Calculated properties

ordered WReS₁.₅Te₂.₅ in #6 by GGA-PBE (remark: doubtful: it includes the strain energy of another functional's geometry) -> formation energy -0.2 eV per atom
FeSrB₃O₇ in #67 by PBE+U -> formation energy -2.8 eV per atom
GaAlAsBi in #24 by MACE-MPA-0 (machine-learned potential) -> formation energy -0.1 eV per atom
cubic CsGeI₃ in #221 by GGA-PBEsol -> formation energy -1.0 eV per atom
BiPN₂Cl₄ in #8 by PET-OMat-S+D3(BJ) (machine-learned potential) -> formation energy -0.3 eV per atom
ordered Ga₀.₂₅In₀.₇₅N in #215 by GGA-PBE -> formation energy 0.0 eV per atom
ordered BaZr₀.₅Ti₀.₅O₃ in #225 by GGA-PBE -> formation energy -3.2 eV per atom
NbTa₂TiC₄ in #12 by PET-MAD-S 1.6 (machine-learned potential) -> formation energy -0.8 eV per atom
Ni₈Nb₆Be₁₅ in #225 by GGA-PBE -> formation energy -0.4 eV per atom
ordered KCl₀.₈I₀.₂ in #123 by PET-OMAD-S (machine-learned potential) -> formation energy -1.8 eV per atom
Fe₄N in #221 by vdW-DF-C09 -> formation energy -0.2 eV per atom; vs observed: formation enthalpy -11.1 kJ/mol (γ', 298 K)
ordered Ge₀.₅Sn₀.₅C in #160 by GGA-PBE -> formation energy 0.7 eV per atom
AlPS₄ in #112 by DFT-LDA -> formation energy -0.7 eV per atom
Sn₂CoMgH₆ in #38 by GGA-PBEsol (remark: doubtful: it includes the strain energy of another functional's geometry) -> formation energy 0.2 eV per atom
Ho2MnSe4 in I-42d by GGA-PBE -> formation energy -1.7 eV per atom
CdMnTe2 in P-3m1 by SevenNet-l3i5 (machine-learned potential) (remark: not the ground state) -> formation energy -0.2 eV per atom